DFT results

## Ra4LuMn3O12 in R-3m
r2SCAN meta-GGA results
Curie point: 70 K
molecular-field ordering temperature: 99 K
Weiss temperature: 97 K
total magnon bandwidth W_mag: 33 meV
spin wave stiffness D: 70 meV Å²
micromagnetic exchange constant: 0.79 pJ/m

## Al2VO5 in Cmcm, No. 63
r²SCAN+U results
Curie point: 12 K
molecular-field ordering temperature: 26 K
Weiss temperature: 26 K
total magnon bandwidth W_mag: 27 meV
spin wave stiffness D: 21 meV Å²
micromagnetic exchange constant: 0.10 pJ/m

## Li2FePd3O8 in R-3m
r2SCAN meta-GGA results
Curie point: 105 K
molecular-field ordering temperature: 122 K
Weiss temperature: 122 K
spin wave stiffness D: 145 meV Å²
micromagnetic exchange constant: 1.5 pJ/m

## CsGdCoO3 in Cmcm, No. 63
r2SCAN meta-GGA results
Curie point: 31 K
molecular-field ordering temperature: 98 K

## SrCa7Mn7TiO24 in R3m
r2SCAN meta-GGA results
Curie point: 129 K
molecular-field ordering temperature: 253 K
total magnon bandwidth W_mag: 56 meV
spin wave stiffness D: 317 meV Å²
micromagnetic exchange constant: 0.90 pJ/m

## CoCr2TiO6 in R3, No. 146
r2SCAN meta-GGA results
Curie point: 146 K
molecular-field ordering temperature: 228 K
total magnon bandwidth W_mag: 45 meV
spin wave stiffness D: 157 meV Å²
micromagnetic exchange constant: 1.9 pJ/m

## TiNbPt2 in P4/mmm
r2SCAN meta-GGA results
Curie point: 67 K

## Sr3Fe2ScO9 in P-3m1
r2SCAN meta-GGA results
Curie point: 255 K
spin wave stiffness D: 316 meV Å²
micromagnetic exchange constant: 5.0 pJ/m

## Pd3VSe4 in P-43m, No. 215
r2SCAN meta-GGA results
Curie point: 64 K
molecular-field ordering temperature: 75 K
Weiss temperature: 75 K
total magnon bandwidth W_mag: 54 meV
spin wave stiffness D: 425 meV Å²
micromagnetic exchange constant: 0.79 pJ/m

## NiPt5Cu6 in Immm, No. 71
r2SCAN meta-GGA results
Curie point: 70 K
molecular-field ordering temperature: 75 K
Weiss temperature: 75 K
total magnon bandwidth W_mag: 48 meV

## Eu2Mg(BO3)2 in C2/m, No. 12
r²SCAN+U results
Curie point: 16 K
molecular-field ordering temperature: 28 K
Weiss temperature: 28 K
total magnon bandwidth W_mag: 3.6 meV
spin wave stiffness D: 3.9 meV Å²
micromagnetic exchange constant: 0.18 pJ/m

## TaVMoO6 in P-31c, No. 163
r2SCAN meta-GGA results
Curie point: 324 K
spin wave stiffness D: 210 meV Å²
micromagnetic exchange constant: 3.4 pJ/m

## La3Co2Sn7 in Cmmm, No. 65
r2SCAN meta-GGA results
Curie point: 74 K
molecular-field ordering temperature: 89 K
Weiss temperature: 89 K
total magnon bandwidth W_mag: 111 meV

## CaCu3Fe2Sb2O12 in Pn-3, No. 201
r2SCAN meta-GGA results
Curie point: 116 K
molecular-field ordering temperature: 159 K
total magnon bandwidth W_mag: 110 meV
spin wave stiffness D: 155 meV Å²

## Ag3ZrCl2F6 in C2/m, No. 12
r2SCAN meta-GGA results
Curie point: 21 K
molecular-field ordering temperature: 34 K
Weiss temperature: 34 K
total magnon bandwidth W_mag: 49 meV

## Zr2Co3Ni in R-3m, No. 166
r2SCAN meta-GGA results
Curie point: 532 K
spin wave stiffness D: 258 meV Å²
micromagnetic exchange constant: 4.1 pJ/m